LAK run on (001) Al4GaN5 surface (Immm), 21.7 Å film (remark: doubtful: it includes the strain energy of another functional's geometry) finished: surface energy γ = 3.3 J m⁻²